{"formula": "NiHfGe2", "sg": "P4/nmm, tetragonal", "xc": "r²SCAN", "electronic DOS in a window of about ±0.2 eV centered on the Fermi energy [states/eV per atom]": 0.550}